First-principles data

ZrTiSi4 [C2/m] | hybrid DFT (HSE06) | heat of formation -0.3 eV atom⁻¹
TiSi4C5 [I-4] | DFT (r2SCAN) | lowest optical phonon frequency at Γ (imaginary shown as negative) 297.6 1/cm | average lattice thermal conductivity at 300 K 125.5 W/mK | κ_lat ⊥ c at 300 K 123.9 W/mK | κL along the c axis at 300 K 128.6 W/mK | direction-averaged lattice contribution to the thermal conductivity at 300 K with every element isotopically pure 136.1 W/mK
BeAg2GeS4 [I-4], +2.25% shear strain between [110] and [001] | DFT (PBEsol) | static dielectric constant κ 10
indium tin bismuth antimonide In4Sn4BiSb3 [P-43m] | r2SCAN+rVV10+SOC | cell volume per atom 32 Å3/atom